Cu3Au-type Pt<sub>3</sub>Sn
functional: DFT-HSE06
density of states within about 0.4 eV of the Fermi energy: 0.206 states/eV per atom

1T-VS2 [P-3m1]
functional: SCAN+rVV10
density of states within about 0.4 eV of the Fermi energy: 0.584 states/eV per atom
near-E<sub>F</sub> spin polarization: 65.47 %
highest spin magnetic moment among all atomic sites: 1.160 Bohr magnetons